DFT results

compound & case & functional & remark & result \\
\hline
amorphous multicomponent oxide with In, Ga and Zn cations in a mole ratio of 3:2:1 & O atom (bonded to 2 In and 1 Ga; 3.56 Å from the defect) at interstitial H (charge +1; as a hydroxyl; nearest metals In at 2.6 Å, Ga at 2.6 Å, In at 2.8 Å, In at 3.1 Å and In at 3.1 Å) & DFT-r2SCAN & such values missed their lab check; a learned potential made the glass; includes a lasting rearrangement of the glass & ¹⁷O C_Q 5.21 MHz; asymmetry parameter of the nuclear quadrupole interaction 0.26 \\
amorphous In-Zn oxide (In:Zn = 1:2) & O atom (bonded to 2 In and 2 Zn; 3.57 Å from the defect) at an O vacancy (charge 0; the missing O was bonded to 2 In and 2 Zn; nearest metals In at 1.5 Å, Zn at 1.9 Å, In at 2.6 Å, Zn at 3.0 Å and Zn at 3.0 Å) & LAK on r2SCAN geometries & such values missed their lab check; a learned potential made the glass & ¹⁷O C_Q -2.49 MHz \\
amorphous In-Ga-Zn oxide (In:Ga:Zn = 2:3:1) & O atom (bonded to 1 In and 2 Ga; to 1 In, 2 Ga and 1 Zn without the defect; 3.84 Å from the defect) at interstitial H (charge -1; as a hydroxyl; nearest metals Ga at 2.5 Å, In at 2.5 Å, Ga at 2.6 Å, Ga at 3.0 Å and Ga at 3.0 Å) & DFT-r2SCAN & such values missed their lab check; a learned potential made the glass; it may ionize in a larger cell; metals trap two of the electrons, and in HSE06 such forms are almost never as stable as charge +1 & ¹⁷O C_Q 4.35 MHz; asymmetry parameter of the nuclear quadrupole interaction 0.77 \\
amorphous multicomponent oxide with In, Ga and Zn cations in a mole ratio of 3:1:2 & O atom (bonded to 3 In and 1 Ga; 2.73 Å from the defect) at interstitial H (charge -1; as H on metal; nearest metals In at 1.8 Å, Ga at 2.2 Å, Zn at 2.3 Å, In at 3.1 Å and In at 3.3 Å) & LAK on r2SCAN geometries & such values missed their lab check; a learned potential made the glass; usually not the lowest form at this charge & ¹⁷O C_Q -3.16 MHz \\